DFT results

Formula; Case; Theory; net charge of the reacting Sb atom from Bader analysis of the transition state [e]; net charge of the reacting Ga atom from Bader analysis of the transition state [e]
otherwise clean GaAs(110); reaction H* + H* → H2(g) (recombinative desorption) at two bonded surface atoms (Ga-H and Sb-H), 1.35 nm² cell; r²SCAN+rVV10; -0.19; 0.75